{"formula": "WS3", "sg": "P-421m", "xc": "DFT (PBEsol)", "ρ [g cm⁻³]": 4.659, "average nearest-neighbor distance ⟨dNN⟩ [Å]": 2.236, "cell parameter a [Å]": 9.206, "c [Å]": 4.710, "average S-site bond length (first coordination sphere) [Å]": 2.299}